Simulation summary

When MoOF4* + Si* → MoOF3* + SiF* on Mo(110) (10.7 Si/nm² precoverage) (supercell area of 1.12 nm²) is calculated with harmonic transition-state theory on RPBE//rev-vdW-DF2 (remark: an adsorbed state may be short-lived; a lower path, on which other bonds change too, may exist; the barrier may be too low, as DFT didn't follow the whole path; DFT didn't follow the whole path; may be too fast, as any rise to the separated fragments isn't counted), the log₁₀(k1/s⁻¹), forward step, per site with θ = 1 for each adsorbed reactant, T = 200 °C is 6.4, the log₁₀(k1/s⁻¹), forward step, per site with θ = 1 for each adsorbed reactant, T = 300 °C is 7.5 and the log₁₀(k1/s⁻¹), forward step, per site with θ = 1 for each adsorbed reactant, T = 400 °C is 8.2.